Simulation summary

L12 VRh₃; DFT (r2SCAN); ΔEf -0.42 eV atom⁻¹
Ir₃Au (R3̄m, #166); RPA@r²SCAN; ΔEf 0.16 eV atom⁻¹
LaMnSiN (P4/nmm), spins ferromagnetic; DFT-PBEsol; ΔEf -1.00 eV atom⁻¹
Co4P4Se3S (R3); DFT-PBEsol; ΔEf -0.58 eV atom⁻¹